DFT results

compound	space group	system	functional	remark	substitution energy E_sub [eV]
monoclinic HfTi2GeO8	Cm	Bi_{Ti} center (5-fold site), 1 in 6	vdW-DF-C09	doubtful: it includes the strain energy of another functional's geometry	8.03
Mg2Pt9Ag	P4/mmm	Cu substituting for Mg, 1 in 4	HSE06	-	2.10
rhombohedral Y2Rh3Cu	R-3m	Ag_{Cu} center, 1 in 4	HSE06	-	0.65
orthorhombic LaRu2AlO6	Pmn21	Y_{La} center, 1 in 4	PET-OMat-S (machine-learned potential)	-	-0.23
15R-SiC	R3m	Ru_{Si} center (site 2 of 5), 1 in 20	PBEsol	-	4.19
orthorhombic Hf2Zn3Ga	Fmmm	Al_{Zn} center (site 2 of 2), 1 in 18	r²SCAN	-	-0.30
triclinic Pb4SeTe3	P-1	Bi_{Pb} center (next to 1 Se and 5 Te), 1 in 16	r²SCAN	-	1.33
cubic YZrZn2	Fm-3m	La_{Y} center, 1 in 8	PET-OMat-S (machine-learned potential)	-	0.58
cubic Mg2LaAg	F-43m	Zn_{Mg} center (next to 4 Ag and 4 Mg), 1 in 16	PET-OMat-S (machine-learned potential)	-	0.23
cubic YbPdCu4	F-43m	Y_{Yb} center, 1 in 4	r2SCAN+SOC	-	-0.26
orthorhombic SrPdIn	Pnma	Pt_{Pd} center, 1 in 8	PET-OMat-S (machine-learned potential)	-	-0.37
monoclinic In6GaTe4Se3	Cm	P_{Se} center (site 3 of 3), 1 in 9	MS0	doubtful: it includes the strain energy of another functional's geometry	0.82